Calculated properties

| Crystal | Symmetry | lab value | Theory | Remark | Result |
|---|---|---|---|---|---|
| ScInNb2O8 | P2 | - | r2SCAN meta-GGA | doubtful | mh* (harmonic average over directions) 2.518 mₑ |
| Ca2Mg3Pd | No. 166 | - | SevenNet-l3i5 (machine-learned potential) | - | formation energy -0.29 eV/atom |
| V3W5 | Im-3m | - | DFT-LDA | - | mean density of states in a window of roughly ±0.2 eV centred on EF 0.498 states/eV per atom |
| tetragonal SrHfO3 | No. 140 | SrHfO3 (cubic perovskite, Pm-3m): band gap = 6.1 eV | DFT-LDA | - | calculated bandgap 3.95 eV |